{"formula": "ordered Rb₁.₅Na₀.₅Se", "sg": "Ibam", "xc": "r2SCAN+rVV10", "mean Bader charge on rubidium atoms [e]": 0.76, "mean Bader charge on sodium atoms [e]": 0.82, "mean Bader charge on selenium atoms [e]": -1.55}